Calculated properties

Task: estimate the HISS result for germanium-site gallium (Ga_Ge) in rutile germanium dioxide (net magnetization 1 μB (q = 0), 0 μB (q = -1)) (remark: such values missed their lab check).
Answer: vertical emission energy if radiative (electron capture at charge 0) 2.61 eV and vertical photoionization energy (hole release from charge 0) 2.43 eV

Q: What does r2SCAN meta-GGA give for niobium diffusing by the vacancy mechanism in AlTi₂N (No. 194) (Al-site substitutional–vacancy pair, vacancy also on the Al site)?
A: The Bader charge of Nb (in the lowest state) is -0.83 e, the magnetic moment of Nb (in the lowest state) is 0.01 μB, the relaxation volume (in the lowest state) is 2.6 Å³, the shortest Nb-Ti distance (in the lowest state) is 2.83 Å and the shortest Nb-Al distance (in the lowest state) is 2.95 Å.

Task: estimate the r2SCAN meta-GGA result for gold in an interstitial position (Auᵢ) in fluorite calcium fluoride (remark: the guest may have taken a host atom's site).
Answer: Bader charge of the Au atom (defect charge +3) 1.55 e, Bader charge of the Au atom (defect charge +2) 1.15 e and Bader charge of the Au atom (defect charge -1) -0.62 e

Q: What does rev-vdW-DF2 give for an ordered monolayer of the thiol C6H6S (R-SH → RS* + H*, R = phenyl, H* on a surface anion) on bare RuO2(110) (5.1 molecules per nm², 2 per cell) (remark: this kind of calculation missed its lab check; r2SCAN+rVV10's magnetism here may be an artefact; such changes were mostly too negative; without spin, though the layer may be magnetic)?
A: The change in work function on coating is -2.05 eV.

Task: estimate the LAK on r2SCAN geometries result for an O atom (bonded to 2 Ga; to 3 Ga without the defect; 2.41 Å from the defect) at an O vacancy (charge +2; the missing O was bonded to 3 Ga; nearest metals Ga at 1.4 Å, Ga at 2.0 Å, Ga at 2.3 Å, Ga at 2.7 Å and Ga at 3.3 Å) in amorphous-phase Ga₂O₃ (remark: such values missed their lab check; a learned potential made the glass).
Answer: quadrupole coupling C_Q of ¹⁷O -5.07 MHz

Task: estimate the rev-vdW-DF2 result for the reaction Ni(CH2CHCH2)(Cp)* → Ni(CH2CCH2)(Cp)* + H* on Si-terminated NiSi2(111) precovered with 7.8 Cl per nm² (1.15 nm² surface supercell) (remark: this method missed its lab check on clean surfaces' barriers; the surface itself rearranges; the layer rearranges into a higher form than its reference, and a lower one may exist).
Answer: activation barrier from the adsorbed reactant 3.02 eV and energy of the transition state relative to the gas-phase reactant 2.35 eV

Task: estimate the r2SCAN+rVV10//rev-vdW-DF2 result for CH3 adsorbed on Al-terminated θ-CuAl2(001) precovered with 1.1 iPr-amd per nm² (1.83 nm² cell, iPr-amd: N,N'-diisopropylacetamidinate) (remark: the same calculation in rev-vdW-DF2 missed its lab check on clean surfaces).
Answer: adsorption energy (negative if bound) -2.14 eV

Task: estimate the HISS result for V_As+H near the interface of Al₂O₃ and As-terminated In₀.₅Ga₀.₅As(001) (1.1 Å inside the In₀.₅Ga₀.₅As from interface 1, where its top As-terminated (001) surface meets Al₂O₃) (remark: one site in one model; one charge is only metastable; the same calculation in HSE06 missed its lab check).
Answer: transition level above valence band of In0.5Ga0.5As (+2/+1) 0.96 eV

Task: estimate the r2SCAN+rVV10 result for a Pca2_1 ZrO₂ (100) slab in vacuum (6 cation layers) (polar axis along c, 1×2 supercell, clean surfaces, 2 Ga substituting for Zr in the second cation layer, 1 O vacancy, both per 51 Å² supercell) (remark: this method missed its lab check; includes the doped film's leaving its phase; the doped film is only metastable with the dopants in the middle).
Answer: segregation energy from the film's middle (negative if favorable) -0.608 eV per Ga

Q: What does r2SCAN+rVV10 give for one W adatom on the Cu(110) surface biaxially compressed by 1.5% (remark: not checked against measurements; the adatom is metastable, as it's lower once it enters or rearranges the surface; the adatom is partly embedded, or the surface buckles under it)?
A: The hopping diffusion barrier in the easiest direction is 0.242 eV, the hopping diffusion barrier in the second easiest direction is 1.899 eV and the barrier for exchange with a surface atom is 0.007 eV.

Q: What does r2SCAN+rVV10 give for HfO₂, tetragonal, S.G. P42/nmc, 6.25% of cation sites occupied by Sn (lattice-matched to the polar phase's (001) plane under 0% biaxial strain, own minimum-energy orientation, cation disorder from a single Hf₃₀Sn₂O₆₄ SQS) (remark: this method missed its lab check; the tetragonal cell is distorted, and is tetragonal only on average)?
A: The mean static permittivity (at fixed strain) is 39.0, the static permittivity normal to the film (at fixed strain, with its fourfold axis in the film's plane) is 56.6, the lowest principal static permittivity (at fixed strain) is 17.1, the middle principal static permittivity (at fixed strain) is 43.2 and the highest principal static permittivity (at fixed strain) is 56.7.

Task: estimate the r2SCAN+rVV10 result for the reaction Si-Si + HCl → Si-Cl + H-Si of one molecule with one Si-Si bond in silicon-rich hydrogenated amorphous silicon nitride (SiN:H) with 13% H (modelled as Si52N56H16) (at one 2.43 Å bond picked for a low transition state, with the attacked Si bonded to 1 H, 2 N and 1 Si, and the leaving Si to 3 N and 1 Si at angles of 91°, 98° and 145° to the bond) (remark: not checked against measurements; the glass is a bond-switching model).
Answer: energy of the molecule beside the bond before it reacts (relative to the free gas and the empty glass) -0.46 eV

Q: What does r2SCAN meta-GGA give for CoFe (equiatomic iron-cobalt) (No. 221) (tensile axis ∥ [111], all other σ_ij = 0)?
A: The true tensile stress (at 1% tensile strain) is 3.55 GPa, the true tensile stress (at 2.5% tensile strain) is 8.26 GPa, the true tensile stress (at 5% tensile strain) is 14.5 GPa, the true tensile stress (at 7.5% tensile strain) is 19.3 GPa, the true tensile stress (at 10% tensile strain) is 23.1 GPa and the true tensile stress (at 12.5% tensile strain) is 26.0 GPa.

Task: estimate the rev-vdW-DF2 result for an ordered monolayer of the carboxylic acid C7HF5O2 (R-COOH → RCOO* + H*, R = pentafluorophenyl, H* on a surface anion) on unmodified HfO₂(-111) in the monoclinic phase (coverage 2.29 molecules nm⁻², 1 per surface cell) (remark: this kind of calculation missed its lab check; such tilts were far too large).
Answer: tilt of the tails from the surface normal 16 degrees

Q: What does CCSD(T) with a fixed core hole on r2SCAN+rVV10 geometries give for an F atom (bonded to S; one of 6 alike) of gaseous sulfur hexafluoride (SF6) (isolated molecule)?
A: The core-level F 1s binding-energy shift (relative to F bonded to H in gaseous HF) is 0.75 eV.

Task: estimate the r2SCAN with a full core hole result for an O atom (neighbours Zn at 1.85 Å (which has 3 O), Ga at 1.88 Å (4 O), Zn at 2.00 Å (4 O), Zn at 2.09 Å (4 O)) in underdense amorphous InGaZnO₄ of density 5.24 g/cm³ (quenched configuration 5, free of defects, after an energy-lowering rearrangement, broadening width 1 eV, measured ZnO peak used as the energy calibration standard) (remark: not checked against measurements; a learned potential made the glass).
Answer: peak cross-section of the O K-edge absorption (1st of 2 peaks) 1.21 Mb and peak cross-section of the O K-edge absorption (2nd of 2 peaks) 0.48 Mb

Q: What does rev-vdW-DF2 give for the band of the symmetric C-H stretch of CH3 bonded to Si (3 modes per cell) at the reacting site after the step SiMe3(NMe2) → SiMe3* + NMe2* on Ru(0001) surface with a (2×2) overlayer of O in hcp hollows at 0.25 ML coverage (1.0 nm² supercell) (remark: not checked against measurements; the product may have lower forms)?
A: The infrared intensity (per cell, field normal to the surface) is 5.3 km/mol.

Q: What does HISS give for a trivalent silicon center (three Si-Si back bonds) plus added oxygen near the (001) Si/Al₂O₃ boundary (0.9 Å below the upper Al₂O₃/Si(001) interface (interface 1), in the Si) (remark: one site in one model; the site was built around H, so may be tight; a lower structure may be missing; the passivant also bonds to other atoms; not checked against measurements)?
A: The passivation reaction energy (negative if exothermic) exchanging atoms with O2 molecules (Fermi level at mid-gap of Si) is -3.85 eV and the passivation reaction energy (negative if exothermic) from H2O, releasing H2 (Fermi level at mid-gap of Si) is -1.09 eV.

Task: estimate the HSE06 hybrid DFT result for Vac_Al-mediated Zn_Al diffusion in B3 aluminum arsenide (path: the lowest for long-range travel, charge -4) (remark: the pair may not be bound; a rival form or path lies close; not checked against measurements).
Answer: lowest principal value of the saddle's elastic dipole less the ground state's orientation average (positive if it expands the crystal) -3.6 eV, middle principal value of the saddle's elastic dipole less the ground state's orientation average (positive if it expands the crystal) -1.6 eV and highest principal value of the saddle's elastic dipole less the ground state's orientation average (positive if it expands the crystal) 3.9 eV

Q: What does r2SCAN meta-GGA give for an O atom (bonded to 2 In and 2 Zn; to 1 In and 2 Zn without the defect; 3.68 Å from the defect) at interstitial H (charge +1; as a hydroxyl; nearest metals Zn at 2.5 Å, In at 2.6 Å, In at 2.6 Å, In at 2.7 Å and In at 3.1 Å) in amorphous In-Zn-O with In:Zn = 1:1 (remark: such values missed their lab check; a learned potential made the glass; includes a lasting rearrangement of the glass)?
A: The quadrupole coupling C_Q of ¹⁷O is -2.24 MHz and the field-gradient asymmetry η is 0.62.

Q: What does PBE0-D3(BJ)//ωB97X-D3(BJ) give for the gas-phase abstraction Si(CH3)3(N(CH3)2) + CF3 → Si(CH3)3(N(CH2)(CH3)) + CHF3?
A: The reaction enthalpy at 298 K is -60.5 kJ/mol.

Task: estimate the HSE06 hybrid DFT result for Mg on Si's site next to interstitial O in 4H-SiC (P63mc) (4H polytype, charge -1, spin 1/2, on the quasi-cubic site of Si, about Cs symmetry, nucleus: C with 3 Si at 1.82 to 1.84 Å and 1 Mg at 2.07 Å, 3.17 Å from the atom with the most spin).
Answer: principal ¹³C hyperfine value (smallest in size) 21.1 MHz, principal ¹³C hyperfine value (middle in size) 21.3 MHz, principal ¹³C hyperfine value (largest in size) 38.6 MHz and core-polarization part of the isotropic ¹³C hyperfine coupling -5.92 MHz

Task: estimate the LAK on r2SCAN geometries result for an H atom (neighbours Zn at 1.80 Å (which has 4 O), In at 1.97 Å (5 O), In at 2.34 Å (5 O); nearest O at 2.27 and 2.35 Å) at an O vacancy holding one H (charge 0; as H on metal; the missing O was bonded to 1 In, 2 Ga and 1 Zn; nearest metals Ga at 1.8 Å, In at 1.9 Å, Zn at 2.6 Å, Ga at 2.6 Å and In at 3.6 Å) in amorphous In-Ga-Zn oxide (In:Ga:Zn = 1:2:1) (remark: a learned potential made the glass; this form is never the stable one in HSE06).
Answer: net s spin on the atom (in its PAW sphere) 0.026 electrons

Q: What does DD-PBE0 on HSE06 geometries give for zirconium-site aluminum complexed with oxygen-site nitrogen (Al_Zr–N_O) in monoclinic zirconia (No. 14) (charge +1, spin 1/2, on the O site with 3 Zr at a mean 2.09 Å, about C1 symmetry, nucleus: Zr with 6 O at 2.03 to 2.30 Å and 1 N at 2.24 Å, 2.24 Å from the atom with the most spin) (remark: this charge is never the stable one; the isotropic part lacks core polarization)?
A: The axial ⁹¹Zr hyperfine coupling b (A∥ = a + 2b) is 0.59 MHz.

Q: What does r2SCAN+rVV10 give for zinc blende BeO with Zn on 50% of the cation sites (stress-free, one quasi-random Be24Zn24O48 cell) (remark: not checked against measurements)?
A: The lattice constant a is 4.163 Å.

Q: What does optB88-vdW//rev-vdW-DF2 give for Zr(CH₃O)(CH₃)(ads) → Zr(CH₃O)(ads) + CH₃(ads) on Al-terminated ZrAl3-type ZrAl₃(110) (remark: this method puts whole depositions too far uphill)?
A: The reaction energy (each species adsorbed separately) is 0.25 eV.

Q: What does harmonic transition-state theory on rev-vdW-DF2 give for Si₃H₈* → SiH₃SiH₂SiH₂* + H* on the Si-terminated CoSi₂(111) surface with 6.3 CH₂CHCH₂/nm² preadsorbed (1.12 nm² surface supercell) (remark: this method missed its lab check on clean surfaces' barriers; the barrier may be too high, as the path starts above the reactants' lowest state; the surface itself rearranges; the layer rearranges into a higher form than its reference, and a lower one may exist; the search may have missed a lower arrangement of the layer; a lower path may have been missed; only an estimate, as no saddle converged)?
A: The log10 of the reaction probability per collision from the gas (300 °C, if the layer doesn't block it) is -14.1.

Q: What does DD-PBE0 on r2SCAN+rVV10 geometries give for perovskite CaTiO3 with 1 La for Ca and 1 K for Ca in 8 formula units (lowest arrangement found, stress-free, space group R3) (remark: not checked against measurements)?
A: The computed band gap is 4.14 eV.

Q: What does r2SCAN meta-GGA give for an O atom (bonded to 3 Ga; 2.62 Å from the defect) at an O vacancy holding two H (charge 0; as two H on metals; the missing O was bonded to 3 Ga; nearest metals Ga at 1.9 Å, Ga at 1.9 Å, Ga at 2.1 Å, Ga at 3.1 Å and Ga at 3.6 Å) in amorphous In-Ga-O with In:Ga = 1:5 (remark: such values missed their lab check; a learned potential made the glass)?
A: The quadrupole coupling C_Q of ¹⁷O is 5.37 MHz and the field-gradient asymmetry η is 0.08.

Task: estimate the ωB97M-V/SMD//B3LYP-D4 result for the cleavage of the Si–Ge bond by aqueous F⁻ in the Si(GeH₃)(SiH₃)(OH)-GeH₃ cluster model of SiGe (3 extra explicit H2O, [etchant] = 1 M, associative pathway) (remark: this method missed its lab check; the vibrations don't confirm a saddle).
Answer: electronic energy of the first transition state relative to the separated reactants (Si-F forms) -38.6 kJ/mol

Q: What does PBEsol on r2SCAN geometries give for sodium in an interstitial position (Naᵢ) in AlTa₂C (No. 194) (remark: not checked against measurements; it pushes an atom of Al off its site)?
A: The solution energy (against bulk Na) is 4.73 eV.

Q: What does rev-vdW-DF2 give for crystalline OsOF₅ (molecular crystal, space group Pna2_1, Z = 4) (remark: this method missed its lab check on differences between like compounds; probably too high, as the crystal has no thermal expansion or disorder)?
A: The sublimation entropy at 298 K and 1 bar is 169 J/(mol K).